rucklidgeite (PbBi<sub>2</sub>Te<sub>4</sub>) (R-3m) by DFT (PBE) -> density ρ 7.49 g/cm³, decomposition energy (negative if stable) -1 meV per atom, cohesive energy 2.81 eV atom⁻¹; vs measured: density 7.92 g/cm³ (trigonal)
LiInSe2 (R-3m) by DFT (r2SCAN) -> density ρ 5.35 g/cm³, decomposition energy (negative if stable) 65 meV per atom, cohesive energy 3.24 eV atom⁻¹; vs measured: LiInSe2 (orthorhombic, Pna21): density 4.47 g/cm³
rhombohedral Lu<sub>3</sub>Co<sub>8</sub>Zn (R-3m) by DFT (r2SCAN) -> density ρ 10.37 g/cm³, cohesive energy 4.52 eV atom⁻¹, total DOS at the Fermi energy 0.94 per eV per atom
rhombohedral CrZnSbTe (R3m) by DFT (r2SCAN) -> density ρ 6.02 g/cm³, cohesive energy 2.59 eV atom⁻¹, total DOS at the Fermi energy 0.193 per eV per atom
tetragonal Y<sub>7</sub>Ni<sub>2</sub>B<sub>4</sub>C<sub>7</sub> (I4/mmm) by DFT (r2SCAN) -> density ρ 5.23 g/cm³, decomposition energy (negative if stable) -2 meV per atom, cohesive energy 6.41 eV atom⁻¹, total DOS at the Fermi energy 0.25 per eV per atom
monoclinic NaBiO<sub>2</sub> (C2/c) by DFT (PBE) -> density ρ 6.78 g/cm³, decomposition energy (negative if stable) -17 meV per atom, cohesive energy 3.82 eV atom⁻¹
cubic DyRhPd<sub>6</sub> (Fm-3m) by DFT (r2SCAN) -> density ρ 11.93 g/cm³, decomposition energy (negative if stable) 50 meV per atom, total DOS at the Fermi energy 1.05 per eV per atom
rhombohedral PbGeF<sub>6</sub> (R-3) by DFT (r2SCAN) -> density ρ 6.50 g/cm³, decomposition energy (negative if stable) -79 meV per atom, cohesive energy 4.18 eV atom⁻¹
hexagonal Zn<sub>2</sub>InGaO<sub>5</sub> (P6<sub>3</sub>/mmc) by DFT (r2SCAN) -> density ρ 6.22 g/cm³, decomposition energy (negative if stable) 19 meV per atom, cohesive energy 4.31 eV atom⁻¹
tetragonal LuAsO<sub>4</sub> (I4<sub>1</sub>/a) by r2SCAN+rVV10 -> density ρ 7.83 g/cm³, decomposition energy (negative if stable) -236 meV per atom, cohesive energy 5.82 eV atom⁻¹
tetragonal TlInTe<sub>2</sub> (I4/mcm) by r2SCAN+rVV10 -> density ρ 7.23 g/cm³, decomposition energy (negative if stable) -82 meV per atom, cohesive energy 2.96 eV atom⁻¹
monoclinic NpPuAs<sub>3</sub>Te (P2<sub>1</sub>/m) by DFT (r2SCAN) -> density ρ 9.46 g/cm³, decomposition energy (negative if stable) 45 meV per atom, cohesive energy 4.10 eV atom⁻¹, total DOS at the Fermi energy 0.28 per eV per atom